First-principles data

When a substitutional Pd impurity (Pd_Si) in diamond cubic Si in No. 227 (N↑ − N↓ equivalent to 0 μB at q = +2 and 1 μB at q = +1) is calculated with hybrid DFT (HSE06) (remark: such values missed their lab check), the free-to-bound emission linewidth at 0 K (electron capture in charge state +2) is 0.11 eV.
When a Ni atom occupying a Hf lattice site (Ni_Hf) in monoclinic HfO2 in No. 14 (N↑ − N↓ equivalent to 1 μB at q = +1 and 2 μB at q = 0) is calculated with DD-r2SCAN (remark: the same atoms are lower as another defect; the spin is unsure; such values missed their lab check), the free-to-bound emission linewidth at 0 K (electron capture in charge state +1) is 0.62 eV.